Q: What does r2SCAN+D3(BJ) give for TlAlSSe (Pm)?
A: The mean distance from the Tl site to its 4 nearest neighbours is 2.677 Å.